First-principles data

With r2SCAN, initial state alone, we obtain for V14SiCH3Se28 [P3] (element: Se) a mean initial-state estimate of the Se 3d5/2 binding energy of 53.22 eV and a range of the initial-state estimates of Se 3d5/2 over the sites of 0.64 eV.